Compound  Symmetry  Theory  Result
YCrF6  Fm-3m  r2SCAN+U  average atomic basin volume of yttrium from Bader analysis 12.5 Å3; average atomic basin volume of chromium from Bader analysis 7.4 Å3; average atomic basin volume of fluorine from Bader analysis 16.6 Å3
Bi2PdIrO8  P2/m  r2SCAN  average atomic basin volume of bismuth from Bader analysis 15.4 Å3; average atomic basin volume of palladium from Bader analysis 12.5 Å3; average atomic basin volume of iridium from Bader analysis 12.2 Å3; average atomic basin volume of oxygen from Bader analysis 12.8 Å3